First-principles data

formula & space group & method & remark & E_f [eV atom⁻¹] \\
\hline
Mo2WSn6 & C222 & vdW-DF-cx & doubtful: it includes the strain energy of another functional's geometry & 0.3 \\